## gaseous Mn(EtCp)2⁺, triplet, cation of: bis(ethylcyclopentadienyl)manganese
ωB97X-D3(BJ) results
shortest Mn-C distance (center to ligand): 2.081 Å
longest Mn-C distance (center to ligand): 2.174 Å
EtCp-Mn-EtCp angle: 179 degrees

## gaseous MnCp2, name: bis(cyclopentadienyl)manganese
ωB97X-D3(BJ) results
remark: a ground state's spin is unsure
shortest Mn-C distance (center to ligand): 2.088 Å
longest Mn-C distance (center to ligand): 2.163 Å
Cp-Mn-Cp angle: 180 degrees